harmonic transition-state theory on RPBE//rev-vdW-DF2 gives the splitting of surface-bound SiH3N(C(CH3)(NCH3))(CH3) into surface-bound SiH2N(C(CH3)(NCH3))(CH3) and one hydrogen adatom on the (111) face of copper (remark: it probably has a faster way to split; the reactant is unbound in this method, so this means little) a log10 of the forward rate constant in s⁻¹ (200 °C) of 13.0, a log10 of the forward rate constant in s⁻¹ (300 °C) of 13.1 and a log10 of the forward rate constant in s⁻¹ (400 °C) of 13.1.
harmonic transition-state theory on RPBE//rev-vdW-DF2 predicts that the surface step Ru(CH3)Cl(CO)3* + H* → RuCl(CO)3* + CH4* on the (0001) face of ruthenium (remark: a much lower path may exist) has a log10 of the forward rate constant in s⁻¹ (200 °C, per site at unit coverages) of 1.3, a log10 of the forward rate constant in s⁻¹ (300 °C, per site at unit coverages) of 3.4, a log10 of the forward rate constant in s⁻¹ (400 °C, per site at unit coverages) of 4.9 and a log10 of the backward rate constant in s⁻¹ (300 °C, per site at unit coverages) of -3.9.